r2SCAN meta-GGA run on CoAuSnSe3 (cobalt gold tin selenide) (Cmcm) finished: cobalt 3d occupation number per atom = 7.7, occupied Co 3d band center relative to the Fermi level = -1.61 eV, gold 5d occupation number per atom = 9.6, occupied Au 5d band center relative to the Fermi level = -4.35 eV, tin 5s occupation number per atom = 1.6, occupied Sn 5s band center relative to the Fermi level = -6.68 eV
r2SCAN meta-GGA run on Ta-Mo compound Ta4Mo3 (I4/mmm) finished: tantalum 5d occupation number per atom = 3.9, occupied Ta 5d band center relative to the Fermi level = -1.95 eV, molybdenum 4d occupation number per atom = 5.3, occupied Mo 4d band center relative to the Fermi level = -1.93 eV
r²SCAN+rVV10 run on Sn3BiAs4 (tin bismuth arsenide) (Cmmm) finished: tin 5s occupation number per atom = 1.6, occupied Sn 5s band center relative to the Fermi level = -6.86 eV, tin 5p occupation number per atom = 2.1, bismuth 6s occupation number per atom = 1.9, occupied Bi 6s band center relative to the Fermi level = -10.86 eV, bismuth 6p occupation number per atom = 2.6
r²SCAN+rVV10 run on C6H10CdCl4N2 (P21/c) finished: nitrogen 2p occupation number per atom = 3.9, normalized first moment of the occupied N 2p projected density of states about the VBM = -7.65 eV, hydrogen 1s occupation number per atom = 0.5, normalized first moment of the occupied H 1s projected density of states about the VBM = -6.49 eV, cadmium 4d occupation number per atom = 10, normalized first moment of the occupied Cd 4d projected density of states about the VBM = -6.54 eV
r²SCAN+rVV10 run on C16H19NO2 (P21) finished: carbon 2p occupation number per atom = 2.8, normalized first moment of the occupied C 2p projected density of states about the VBM = -4.92 eV, hydrogen 1s occupation number per atom = 0.7, normalized first moment of the occupied H 1s projected density of states about the VBM = -5.61 eV, oxygen 2p occupation number per atom = 4.4, normalized first moment of the occupied O 2p projected density of states about the VBM = -4.32 eV
r2SCAN meta-GGA run on Zn2Sc6ON (Fm-3m) finished: scandium 3d occupation number per atom = 1.9, occupied Sc 3d band center relative to the Fermi level = -1.76 eV, zinc 3d occupation number per atom = 9.9, occupied Zn 3d band center relative to the Fermi level = -6.70 eV, oxygen 2p occupation number per atom = 5.0, occupied O 2p band center relative to the Fermi level = -7.01 eV
r2SCAN meta-GGA run on Zr-Pd-Ag compound ZrPd6Ag (P4/mmm) finished: zirconium 4d occupation number per atom = 2.7, occupied Zr 4d band center relative to the Fermi level = -3.00 eV, palladium 4d occupation number per atom = 9.3, occupied Pd 4d band center relative to the Fermi level = -2.58 eV, silver 4d occupation number per atom = 9.8, occupied Ag 4d band center relative to the Fermi level = -4.29 eV
r2SCAN meta-GGA run on Dy(HCO2)3 (R3m) finished: dysprosium 5d occupation number per atom = 1.2, normalized first moment of the occupied Dy 5d projected density of states about the VBM = -4.02 eV, hydrogen 1s occupation number per atom = 0.8, normalized first moment of the occupied H 1s projected density of states about the VBM = -5.63 eV, carbon 2p occupation number per atom = 2.0, normalized first moment of the occupied C 2p projected density of states about the VBM = -5.88 eV
r²SCAN+rVV10 run on CdCl2·H2O (Cmcm) finished: chlorine 3p occupation number per atom = 5.6, normalized first moment of the occupied Cl 3p projected density of states about the VBM = -1.48 eV
r2SCAN meta-GGA run on Sr-Pd-Al compound SrPd6Al4 (P-6m2) finished: palladium 4d occupation number per atom = 9.4, occupied Pd 4d band center relative to the Fermi level = -3.53 eV, aluminum 3p occupation number per atom = 2.1, occupied Al 3p band center relative to the Fermi level = -3.48 eV
r2SCAN meta-GGA run on Sr10RhRu4O20 (I4/m) finished: rhodium 4d occupation number per atom = 7.1, occupied Rh 4d band center relative to the Fermi level = -3.32 eV, ruthenium 4d occupation number per atom = 5.8, occupied Ru 4d band center relative to the Fermi level = -4.28 eV, oxygen 2p occupation number per atom = 5.1, occupied O 2p band center relative to the Fermi level = -3.76 eV
r²SCAN+rVV10 run on C14H4N4O2S2 (P21/c) finished: carbon 2p occupation number per atom = 2.6, normalized first moment of the occupied C 2p projected density of states about the VBM = -5.00 eV, hydrogen 1s occupation number per atom = 0.7, normalized first moment of the occupied H 1s projected density of states about the VBM = -5.51 eV, oxygen 2p occupation number per atom = 4.5, normalized first moment of the occupied O 2p projected density of states about the VBM = -3.08 eV
r2SCAN meta-GGA run on CeI2O6F2 (Pna21) finished: cerium 5d occupation number per atom = 1.3, normalized first moment of the occupied Ce 5d projected density of states about the VBM = -3.59 eV, cerium 4f occupation number per atom = 0.8, normalized first moment of the occupied Ce 4f projected density of states about the VBM = -1.91 eV, iodine 5p occupation number per atom = 2.2, normalized first moment of the occupied I 5p projected density of states about the VBM = -4.72 eV
r2SCAN meta-GGA run on La-Ni-Ir compound La2NiIr2 (Immm) finished: iridium 5d occupation number per atom = 8.0, occupied Ir 5d band center relative to the Fermi level = -2.63 eV
r²SCAN+rVV10 run on La5RhTe4 (I4/mmm) finished: lanthanum 5d occupation number per atom = 2.1, occupied La 5d band center relative to the Fermi level = -2.77 eV, lanthanum 4f occupation number per atom = 0.2, occupied La 4f band center relative to the Fermi level = -2.28 eV, rhodium 4d occupation number per atom = 8.3, occupied Rh 4d band center relative to the Fermi level = -2.59 eV
r2SCAN meta-GGA run on InAuPt2Mg2La3 (Amm2) finished: gold 5d occupation number per atom = 9.6, occupied Au 5d band center relative to the Fermi level = -5.13 eV, indium 5s occupation number per atom = 1.3, occupied In 5s band center relative to the Fermi level = -5.59 eV, indium 5p occupation number per atom = 2.3, occupied In 5p band center relative to the Fermi level = -2.26 eV
r2SCAN meta-GGA run on YGaSi (yttrium gallium silicide) (Imma) finished: yttrium 4d occupation number per atom = 2.2, occupied Y 4d band center relative to the Fermi level = -2.58 eV, gallium 4s occupation number per atom = 0.9, occupied Ga 4s band center relative to the Fermi level = -7.96 eV, gallium 4p occupation number per atom = 2.4, occupied Ga 4p band center relative to the Fermi level = -3.51 eV
r2SCAN meta-GGA run on LaLiSiO4 (P21/c) finished: lanthanum 5d occupation number per atom = 1.1, normalized first moment of the occupied La 5d projected density of states about the VBM = -2.44 eV, lanthanum 4f occupation number per atom = 0.2, normalized first moment of the occupied La 4f projected density of states about the VBM = -1.46 eV, silicon 3p occupation number per atom = 0.9, normalized first moment of the occupied Si 3p projected density of states about the VBM = -3.47 eV
r2SCAN meta-GGA run on RbAu(SeO4)2 (C2/m) finished: rubidium 4p occupation number per atom = 6.0, normalized first moment of the occupied Rb 4p projected density of states about the VBM = -7.73 eV, gold 5d occupation number per atom = 8.8, normalized first moment of the occupied Au 5d projected density of states about the VBM = -3.33 eV, selenium 4p occupation number per atom = 1.5, normalized first moment of the occupied Se 4p projected density of states about the VBM = -5.38 eV
r2SCAN meta-GGA run on Ba2Pd6BiAs (barium palladium bismuth arsenide) (R-3m) finished: barium 5p occupation number per atom = 6.0, occupied Ba 5p band center relative to the Fermi level = -13.90 eV, palladium 4d occupation number per atom = 9.4, occupied Pd 4d band center relative to the Fermi level = -2.74 eV, bismuth 6s occupation number per atom = 1.6, occupied Bi 6s band center relative to the Fermi level = -11.72 eV
r²SCAN+U run on EuCu3Mn4O12 (Im-3) finished: europium 5d occupation number per atom = 1.1, occupied Eu 5d band center relative to the Fermi level = -4.44 eV, europium 4f occupation number per atom = 6.3, occupied Eu 4f band center relative to the Fermi level = -1.20 eV, copper 3d occupation number per atom = 9.2, occupied Cu 3d band center relative to the Fermi level = -4.20 eV
r2SCAN meta-GGA run on CaPtGe2 (calcium platinum germanide) (Cmcm) finished: platinum 5d occupation number per atom = 9.0, occupied Pt 5d band center relative to the Fermi level = -4.02 eV, germanium 4s occupation number per atom = 1.5, occupied Ge 4s band center relative to the Fermi level = -8.80 eV, germanium 4p occupation number per atom = 3.0, occupied Ge 4p band center relative to the Fermi level = -3.33 eV
r²SCAN+rVV10 run on Cs2SrMgSb2 (Ibam) finished: cesium 5p occupation number per atom = 6.0, normalized first moment of the occupied Cs 5p projected density of states about the VBM = -9.38 eV, antimony 5s occupation number per atom = 1.8, normalized first moment of the occupied Sb 5s projected density of states about the VBM = -7.70 eV, antimony 5p occupation number per atom = 4.9, normalized first moment of the occupied Sb 5p projected density of states about the VBM = -0.82 eV
r2SCAN meta-GGA run on MnIn2Ti2S6 (manganese indium titanium sulfide) (C2/m) finished: manganese 3d occupation number per atom = 5.3, occupied Mn 3d band center relative to the Fermi level = -3.49 eV, indium 5s occupation number per atom = 1.7, occupied In 5s band center relative to the Fermi level = -3.82 eV, indium 5p occupation number per atom = 1.1, titanium 3d occupation number per atom = 2.6